Simulation summary

r²SCAN gives V_O defect in the interface region of a-HfO2 on a-InGa3Zn2O8 (0.2 Å into the amorphous HfO2 from interface 1, total charge +2, reaction: H in the O vacancy + H on a nearby anion → the vacancy + H2) (remark: one path at one site in one model; the reactants have a lower arrangement; the products have a lower arrangement; not checked against measurements) a reaction energy of -0.13 eV.
harmonic transition-state theory on RPBE//rev-vdW-DF2 predicts that the dissociation of adsorbed CH3CH(CH)CH3 into adsorbed CH3CH(C)CH3 and H on the Al/Co-terminated CoAl(110) surface has a log10 of the rate constant of the forward reaction in s⁻¹ at 200 °C of 12.9, a log10 of the rate constant of the forward reaction in s⁻¹ at 300 °C of 12.9, a log10 of the rate constant of the forward reaction in s⁻¹ at 400 °C of 12.9 and a log10 kb (s⁻¹ per site, unit coverages) at 300 °C of 6.1.
rev-vdW-DF2 on r2SCAN+rVV10 geometries gives the reaction Al-N + H2O → Al-OH + H-N of one molecule with one Al-N bond in a-AlN (single 2.04 Å bond chosen for low ETS, 4 N around the attacked Al and 4 Al around the leaving N, whose other bonds make 87°, 114° and 116° with this one) (remark: barely checked against measurements; a learned potential made the glass; probably about 0.2 eV too low, to judge by coupled cluster on molecules; the search is unsure in glasses with a metal) a transition-state energy relative to the gas-phase molecule and pristine glass of 0.33 eV and a reaction barrier measured from the molecule's most stable state beside the bond of 0.15 eV.
PBEsol + a Boltzmann size-effect model predicts that Al5Mo [R-3c] (averaged over orientations, single crystal with fully diffuse surfaces) (remark: not checked against measurements; its bulk resistivity comes from a calculation that missed its lab check) has a resistivity of a 5 nm wide square wire at 295 K of 63.3 uOhm cm, a resistivity of a 10 nm wide square wire at 295 K of 41.6 uOhm cm, a resistivity of a 20 nm wide square wire at 295 K of 30.5 uOhm cm and a resistivity of a 50 nm wide square wire at 295 K of 24.0 uOhm cm.
r2SCAN+rVV10 gives a bilayer van der Waals heterostructure of PtSe2 on HfSe2 in the antiparallel AbC BaC configuration (anion positions in capital letters, lowest plane first, strained to remove the lattice mismatch) (remark: not checked against measurements) a VBM relative to the vacuum level above (at 0.24 of the way from Γ to K) of -5.934 eV, a VBM weight on layer 1 from the bottom of 21 %, a VBM weight on layer 2 from the bottom of 79 %, a M-point conduction-band minimum (CBM) measured from the upper-surface vacuum level of -5.172 eV, a fraction of the CBM state localized on layer 1 from the bottom of 99 % and a fraction of the CBM state localized on layer 2 from the bottom of 1 %.
RPBE ΔSCF on r2SCAN+rVV10 geometries gives a C atom (bonded to 2 H and 2 C) of intact adsorbed Si(nPr)Cl3 on adsorbate-free Mo(110) (surface concentration Γ = 0.89 nm⁻²) (remark: not checked against measurements; at best metastable, as a reacted form is lower) a core-level C 1s binding-energy shift (relative to C bonded to 2 H and 2 C in gaseous Si(nPr)Cl3, after adding the adsorbate-free surface's work function) of -1.16 eV.
r²SCAN gives a complex of a vacant Si site and B at the C position in 4H-SiC [P63mc] (4H polytype, charge -3, on the Si site with 4 C at 1.88 to 1.89 Å and the C site with 4 Si at 1.88 to 1.90 Å, atom: C with 3 Si at 1.78 to 1.80 Å, 2.0 Å from the defect) a C Bader charge q (ground state) of -2.60 e and a shift in the QTAIM atomic charge of C from its value in the defect-free crystal of 0.13 e.
r²SCAN gives Al on La's site next to a vacancy of O in hexagonal La2O3 [P-3m1] (in its lowest form at each charge) (remark: the supercell may bias an open shell's anisotropy; not checked against measurements) a min eig(Pij), elastic dipole tensor, q = +1, EF − E_VBM = 0 (positive for expansion) of -11.7 eV, a P2 (principal elastic dipole components ordered P1 ≤ P2 ≤ P3, positive = expansive), q = +1, EF = E_VBM of -8.0 eV and a maximum eigenvalue of the elastic dipole tensor Pij for q = +1 and EF = E_VBM (positive = expansive) of 2.5 eV.
transition-state theory with Eckart tunneling on PW6B95-D3(BJ)//ωB97X-D3(BJ) gives the gas-phase reaction Al(CH3CH(CH3)O)(CH3)2 + Si(NH2)4 → Al(NHSi(NH2)3)(CH3)2 + CH3CH(CH3)OH (second reactant: a molecular model of an amino group; surface modeled: silicon nitride) (remark: not checked against measurements; overstated, as the saddle lies below the reactants) a log₁₀ of the rate coefficient in cm³ molecule⁻¹ s⁻¹ at 100 °C in the high-pressure limit of -12.7, a log₁₀ of the rate coefficient in cm³ molecule⁻¹ s⁻¹ at 200 °C in the high-pressure limit of -13.4, a log₁₀ of the rate coefficient in cm³ molecule⁻¹ s⁻¹ at 300 °C in the high-pressure limit of -13.9 and a log₁₀ of the rate coefficient in cm³ molecule⁻¹ s⁻¹ at 400 °C in the high-pressure limit of -14.2.
r2SCAN + defect scattering theory gives Hf at the Si position in tetragonal MoSi2 [I4/mmm] (remark: not checked against measurements; only the initial slope, as a whole at.% may add far less) an orientationally averaged specific residual resistivity (dilute limit) of 17.3 μΩ cm per at.%, a dilute-limit defect resistivity per at.% for current along a of 11.9 μΩ cm per at.% and a c-axis residual resistivity per atomic percent in the dilute limit of 28.0 μΩ cm per at.%.
ωB97M-V//ωB97X-D3(BJ) predicts that gaseous Rh(C5Me5)(C2H4) (name: (ethylene)(pentamethylcyclopentadienyl)rhodium) has a C 2p AO contribution to the ionized MO (vertical ionization) of 53 %, a Rh 4d AO contribution to the ionized MO (vertical ionization) of 39 %, a H 1s AO contribution to the ionized MO (vertical ionization) of 6 % and a r_rms (ionized orbital, vertical ionization) of 2.0 Å.
HSE06 on r2SCAN geometries predicts that an O atom (bonded to 2 In, 1 Ga and 1 Zn; 3.74 Å from the defect) at an O vacancy holding one H (charge +1; as H on metal; the missing O was bonded to 3 In and 1 Zn; nearest metals Zn at 1.8 Å, In at 2.2 Å, In at 2.3 Å, In at 2.5 Å and In at 3.6 Å) in amorphous In-Ga-Zn oxide (In:Ga:Zn = 5:1:3) (remark: such values missed their lab check; a learned potential made the glass) has a nuclear quadrupole coupling constant C_Q of ¹⁷O of -1.49 MHz.
PBE0-D3(BJ)//ωB97X-D3(BJ) (ωB97X-V for some structures) predicts that a ligand-transfer intermediate in the gas-phase reaction MoCl4 + Al(CH3)3 → Mo(CH3)Cl3 + Al(CH3)2Cl (triplet, both the breaking and the forming bonds present) (remark: not checked against measurements) has an enthalpy change from the free reactants at 298 K of -84.1 kJ mol⁻¹.
r2SCAN-D4//ωB97X-D3(BJ) gives the gas-phase dissociation Ti(NHMe)(OMe)3 → Ti(OMe)3 + NHMe (remark: not checked against measurements) a bond dissociation energy at 0 K of 3.21 eV.
RPBE ΔSCF on r2SCAN+rVV10 geometries gives a surface Ir atom (bonded to H and 9 Ir, and to C of the adsorbate; level with the adsorbate-free surface's top heavy atom) beside intact adsorbed RuCp2 on adsorbate-free Ir(111) (surface concentration Γ = 0.98 nm⁻²) (remark: its lab check passed, but had no case like this; partly dissociated, with a bond stretched by over 18%; at best metastable, as a reacted form is lower) an Ir 4f7/2 core-level binding energy (CLBE, Fermi-level reference, aligned to one measured peak) of 60.53 eV and an Ir 4f7/2 core-level shift with respect to the substrate line of -0.28 eV.
rev-vdW-DF2 predicts that BCl3/Co(0001), clean surface (coverage 1.19 per nm², reacted: split into BCl (on Co) and 2 × Cl (on Co), 2 B-Cl bonds opened) (remark: the same calculation in r2SCAN+rVV10 missed its lab check; other products may be lower) has a reactive adsorption energy E_ads vs. gas-phase adsorbate (more negative = stronger binding) of -2.72 eV.
r²SCAN predicts that an O atom (bonded to 2 In and 1 Zn; to 2 In and 2 Zn without the defect; 3.00 Å from the defect) at interstitial H (charge -1; as H on metal; nearest metals In at 1.7 Å, Ga at 2.9 Å, In at 2.9 Å, Ga at 3.4 Å and Ga at 3.5 Å) in a-InGaZnO4 at a low density of 5.53 g/cm³ (remark: such values missed their lab check; a learned potential made the glass; usually not the lowest form at this charge; includes a lasting rearrangement of the glass) has a nuclear quadrupole coupling constant C_Q of ¹⁷O of 5.01 MHz and a quadrupole asymmetry parameter η of 0.52.
r2SCAN+rVV10//PBE0-D3(BJ) gives the gas-phase reaction NbCp(CO)4 → Nb(CO)4 + Cp (remark: not checked against measurements) an enthalpy of reaction at 298 K of 445.3 kJ mol⁻¹.
r2SCAN+rVV10 predicts that tetrakis(ethylmethylamido)hafnium adsorbed on a full inhibitor layer of bis(dimethylamino)dimethylsilane (bound by SiMe2(NMe2)2 + H* → SiC4H12N* + C2H7N; 2.1 per nm²) on OH-terminated amorphous SiO2 (4.1 OH nm⁻²) (1.45 nm² surface unit cell) (remark: one patch of a glass that a learned potential made; the slab has a lower form) has a shortest adsorbate–surface H–Si distance (H of the adsorbate, Si of the surface) of 3.06 Å, a h(Hf) of the precursor above the uppermost heavy atom of the unperturbed layer of 2.3 Å and a Q_Bader(adsorbate) of 0.01 e.
LAK + Landauer transport gives the P_Ni substitutional defect at the (101) twin boundary of MnP-type NiSi (GB solute coverage = 1.98 atoms nm⁻²) (remark: the same calculation in r2SCAN missed its lab check on pure metals' clean boundaries; a lower structure may exist; may not be converged) an added area-specific resistance vs. the undoped boundary of -0.24 fΩ m², an areal resistance of 1.51 fΩ m², a mean reflection coefficient for electrons of 48.3 % and a Landauer G/A of 0.3201 ×10¹⁵ S/m².
r²SCAN predicts that ZrO2 with the monoclinic P21/c structure, Ga acceptors on 6.25% of the cation sublattice, O-site vacancies (1.56%) providing charge compensation (film constrained in plane to the (111) net of the polar phase, biaxially strained by +1%, own lowest-energy orientation, alloy modeled by one Zr30Ga2O63 SQS) (remark: not checked against measurements) has a shortest edge length of the pseudo-cubic unit cell of 4.961 Å, a length of the middle pseudocubic axis of 5.133 Å and a longest cell edge in the pseudocubic setting of 5.291 Å.
scalar-relativistic r2SCAN gives the tantalum–bismuth neutral-atom pair in isolation (sign convention: + for a positive Bi end, state: lowest found) an electric dipole moment μ(r = 1 Å) of -4.53 D, an electric dipole moment μ(r = 1.1 Å) of -4.46 D, an electric dipole moment μ(r = 1.2 Å) of -1.61 D, an electric dipole moment μ(r = 1.3 Å) of -1.10 D, an electric dipole moment μ(r = 1.4 Å) of 0.25 D and an electric dipole moment μ(r = 1.5 Å) of 0.35 D.
r2SCAN-D4//ωB97X-D3(BJ) predicts that LiBr(g) + e⁻ → Li⁻(g) + Br(g) (remark: not checked against measurements) has a 0 K thermochemical threshold energy of 3.73 eV.
r2SCAN with spin–orbit coupling predicts that hexagonal HfCo3B2 [P6/mmm] (at the r2SCAN equilibrium geometry) (remark: the lattice has imaginary phonons at 295 K in one or more functionals) has a specific Sharvin conductance, (0001) plane of 0.934 ×10¹⁵ S/m², a specific Sharvin conductance, (10-10) plane of 0.377 ×10¹⁵ S/m², a specific Sharvin conductance, (11-20) plane of 0.377 ×10¹⁵ S/m² and a specific Sharvin conductance, (10-11) plane of 0.821 ×10¹⁵ S/m².
r2SCAN-D4/SMD//B3LYP-D4 predicts that the solution-phase oxidation by HO2⁻ of the Ga–P linkage in Ga(OH)2(H2O)–PH2 (a cluster mimicking GaP, with water as solvent) (pathway other than the lowest located, oxidation via two or more elementary steps, 3 additional waters treated explicitly, 1 molar etchant) (remark: this method missed its lab check; the metal has fewer neighbors than in many solids, so may react far more easily than its film; the metal may hold too few waters; ωB97M-V's barriers on metals are below measured ones) has an overall free-energy barrier ΔG‡ (25 °C, largest climb from the reactants or any earlier minimum) of 59.2 kJ mol⁻¹.
r2SCAN-D4/SMD//B3LYP-D4 predicts that the aqueous cleavage of the Ga-As bond of Ga(OH)2(H2O)-AsH2 (a cluster model of GaAs) by H3PO4 (2 further explicit waters, etchant at 1 mol/L, a path on which the metal first binds the new group) (remark: this method missed its lab check; includes the metal's uptake of water; the metal may hold too few waters) has a G_rel of the reactant complex (RC) at 25 °C, with the infinitely separated reactants set to zero of -34.3 kJ mol⁻¹, a Gibbs free energy change at 25 °C from the separated reactants to transition state 1 (Ga-O bond-forming step) of 3.2 kJ mol⁻¹, a free-energy difference at 25 °C (first intermediate, with the bond intact and a non-water entering group attached to the metal, minus separated reactants) of -41.4 kJ mol⁻¹, a free energy at 25 °C of the second activated complex (2 hydrogen transfers) relative to the sum of the individual reactant free energies of 13.5 kJ mol⁻¹, a Gibbs free energy change at 25 °C from the separated reactants to the second intermediate, with the bond intact and a new non-water ligand on the metal center of -19.8 kJ mol⁻¹ and a free energy of the product complex with respect to the isolated reactants at 25 °C of -19.7 kJ mol⁻¹.
harmonic transition-state theory on r2SCAN+rVV10//rev-vdW-DF2 gives cleavage of the bond between Al and the CH3CH(CH2)CH3 ligand in Al(CH3CH(CH2)CH3)Br* yielding AlBr* and CH3CH(CH2)CH3* on Al-terminated γ-TiAl(110) (remark: the same calculation in rev-vdW-DF2 missed its lab check on barriers; the slab's lower magnetic state isn't used) a log10 of the rate constant of the forward reaction in s⁻¹ at 200 °C of 7.9, a log10 of the rate constant of the forward reaction in s⁻¹ at 300 °C of 8.7, a log10 of the rate constant of the forward reaction in s⁻¹ at 400 °C of 9.2 and a log10 kb (s⁻¹ per site, unit coverages) at 300 °C of 12.0.
DD-r2SCAN gives Al on Ge's site in alpha-quartz GeO2 [P3121] (in its lowest form at each charge) (remark: the supercell may bias an open shell's anisotropy; not checked against measurements) a lowest principal elastic dipole moment at charge 0 (positive sign: defect expands the lattice) of -0.6 eV, an intermediate eigenvalue of the elastic dipole tensor in charge state 0 (positive for lattice expansion) of 0.3 eV and a largest principal value of the elastic dipole tensor in charge state 0 (positive for lattice expansion) of 3.1 eV.
r2SCAN+rVV10 with spin–orbit coupling gives sodium adatom on free-standing monolayer hexagonal BN (remark: such values missed their lab check) a (+/0) defect level above the top of the valence band of 2.30 eV and a position of the +1/0 defect transition level relative to E_vac of -3.74 eV.
RPBE//rev-vdW-DF2 predicts that the tungsten (110) surface with adsorbed NO (1.14 nm² surface supercell) (remark: at best metastable in rev-vdW-DF2) has a coverage-averaged adsorption energy at 0.9/nm², per adsorbate, negative when stable of -3.01 eV, a coverage-averaged adsorption energy at 3.5/nm², per adsorbate, negative when stable of -3.00 eV, a coverage-averaged adsorption energy at 5.3/nm², per adsorbate, negative when stable of -2.93 eV and a coverage-averaged adsorption energy at 17.6/nm², per adsorbate, negative when stable of -1.21 eV.
ωB97M-V//ωB97X-D3(BJ) predicts that the gas-phase dissociative ionization e⁻ + SnMe(NMe2)3 → SnMe(NMe2)2 + NMe2⁺ + 2 e⁻ (remark: not checked against measurements; a ground state's spin is unsure; the ion is taken intact, though it has a lower isomer) has a 0 K thermochemical threshold energy of 11.37 eV.
r²SCAN predicts that migration of the P interstitial in cubic Al3Sc [Pm-3m] (rate-limiting transition state for 3D diffusion, P with 3 Al and 2 Sc neighbors) (remark: rough, from a coarse k-mesh) has an Ω_rel of 31.2 Å3.